DFT results

Task: estimate the HSE06 result for Ga2Al3P5 in R3m (at 4 GPa).
Answer: computed smallest direct gap 3.051 eV

Task: estimate the PBE0 result for magnesium carbodiimide in R-3m (+1.5% [11-20]/[1-100] shear strain).
Answer: computed smallest direct gap 6.592 eV, energy relative to the unstrained cell 0.404 meV/atom and shear stress 0.791 GPa

Q: What does N12-SX give for HfK2H6 in P-62m (biaxial ε_∥ = +1%, (0001) plane)?
A: The computed smallest direct gap is 5.340 eV.

Q: What does HSE06 give for MgScAlS4 in Imma?
A: The computed smallest direct gap is 2.093 eV.

Task: estimate the r2SCANh result for MgZrO3 in R-3.
Answer: computed smallest direct gap 6.018 eV

Q: What does HSE06 give for wurtzite BAs in P63mc (+0.5% biaxial strain in the (10-10) plane)?
A: The computed smallest direct gap is 2.971 eV.
Experimentally, unstrained BAs (F-43m) has a smallest direct gap of 4.12 eV (298 K, ellipsometry).

Q: What does DD-RSH-CAM give for PbLi2Rb2O4 in C2/m?
A: The computed smallest direct gap is 4.533 eV.

Task: estimate the HSE06 result for CdBaO2 in P3121.
Answer: computed smallest direct gap 2.996 eV

Task: estimate the AM05 result for CsInS2 in R-3m.
Answer: computed smallest direct gap 1.955 eV

Task: estimate the LDA result for BiAuCaSr in F-43m.
Answer: computed smallest direct gap 0.281 eV

Task: estimate the r2SCAN result for In4GaP4Sb in Imm2 (at 3 GPa).
Answer: computed smallest direct gap 0.653 eV

Task: estimate the HSE06 result for ordered Ti0.5Hf0.5S0.5Se1.5 in P3m1.
Answer: computed smallest direct gap 0.756 eV

Task: estimate the B1WC result for ordered Mg0.5Zn0.25Cd0.25Te in Pm (biaxial ε_∥ = -2.4%, (001) plane).
Answer: computed smallest direct gap 2.412 eV

Task: estimate the r2SCAN result for Li6AsO5I in F-43m.
Answer: computed smallest direct gap 4.437 eV

Q: What does HSE06 give for chalcopyrite cadmium silicon diphosphide (biaxial ε_∥ = -1%, (001) plane)?
A: The computed smallest direct gap is 2.136 eV.
As measured, unstrained CdSiP2 (chalcopyrite, I-42d) has a smallest direct gap of 2.75 eV (300 K, electroreflectance).

Task: estimate the MN15 result for Pb3BaSe4 in Cmmm.
Answer: computed smallest direct gap 2.518 eV

Task: estimate the DD-PBE0 result for Al6N5P in P31m (+1.2% biaxial strain in the (0001) plane).
Answer: computed smallest direct gap 4.522 eV

Q: What does MVS give for ordered In0.75Al0.25P0.25As0.75 in R3m (+3% axial strain along [1-100] at fixed cross-section)?
A: The computed smallest direct gap is 1.508 eV.

Q: What does HSE06 give for RbCdYF6 in P312?
A: The computed smallest direct gap is 7.218 eV.

Task: estimate the B3LYP+SOC result for cadmium(II) oxide in R3m (uniaxial strain ∥ [0001]: -2%).
Answer: computed smallest direct gap 1.363 eV, energy relative to the unstrained cell 1.651 meV/atom and uniaxial stress, positive in tension -1.529 GPa
In the lab, CdO (Fm-3m) shows a smallest direct gap of 2.29 eV (polycrystal, optical, degenerate n-type, annealed at 1000 C, Burstein-shifted, photocurrent spectroscopy).

Task: estimate the revM06 result for Mg3BeS3Se in R3m.
Answer: computed smallest direct gap 5.290 eV

Q: What does PBEsol0 give for BeRbK3As2 in R3m?
A: The computed smallest direct gap is 2.150 eV.

Q: What does r2SCAN+D3(BJ) give for 4H-germanium (uniaxial strain ∥ [11-20]: -0.8%)?
A: The computed smallest direct gap is 0.316 eV.

Q: What does AM05 give for spinel zinc gallium oxide in Fd-3m (uniaxial strain ∥ [110]: +1.5%)?
A: The computed smallest direct gap is 2.728 eV.